Computed values

| Compound | Symmetry | Case | Functional | Result |
|---|---|---|---|---|
| ordered Al0.5In0.25Ga0.25Te0.75Se0.25(010) surface | Immm | 14.6 Å thick layer | PET-OMat-S (machine-learned potential) | surface energy γ 0.1 J m-2 |
| Sb2SeTe2 | R3m | sheet, 1 layer | r²SCAN+D3(BJ) | cleavage energy Ecl 0.4 J m-2 |